{"compound": "Co atom dissolved interstitially in amorphous GeO2", "system": "charge +2 e, most stable site in each amorphous cell, cell-averaged", "method": "r2SCAN meta-GGA", "remark": "a learned potential made the glass", "Bader charge of Co [e]": 1.40, "net spin moment [μB]": 3}
{"compound": "clean (0001) face of Al2O3 in the alpha phase", "system": "Co atom (in C11H10Co2O5; bonded to 4 C and Co, and to O of the surface) of the adsorbed product of the step CCTBA → CO* + C11H10Co2O5* (CCTBA dissociates at its Co-C bond), θ = 0.73 nm⁻²", "method": "r2SCAN on r2SCAN+rVV10 geometries", "remark": "the product may have lower forms", "Bader charge of Co (ground state) [e]": 0.72, "Bader charge of Co (with the core hole, counting its charge) [e]": 0.56, "adsorbate's gain of Bader electrons with the core hole (which overstates the charge transfer)": 0.19}
{"compound": "dinickel silicide", "space_group": "Pnma", "system": "one excess Co atom, having replaced one Ni by kick-out, that Ni pushed off its site", "method": "r2SCAN meta-GGA", "Bader charge of Co [e]": 0.01, "magnetic moment of Co [μB]": 0.91, "relaxation volume [Å³]": 17.7, "shortest Co-Si distance [Å]": 2.33, "shortest Co-Ni distance [Å]": 2.56}
{"compound": "pristine Co(0001)", "system": "surface Co atom (bonded to H and 9 Co, and to B of the adsorbate; 0.1 Å above the adsorbate-free surface's top heavy atom; one of 2 alike) beside the adsorbed product of the step BH3 → BH2* + H*, θ = 1.19 nm⁻²", "method": "r2SCAN on r2SCAN+rVV10 geometries", "remark": "the product may have lower forms", "Bader charge of Co (ground state) [e]": 0.07, "Bader charge of Co (with the core hole, counting its charge) [e]": -0.04, "local spin moment of Co (ground state) [μB]": 1.63, "local spin moment of Co (with the core hole) [μB]": 0.32, "range of the initial-state Co 2p3/2 shifts over the like atoms (highest less lowest) [eV]": 0.13}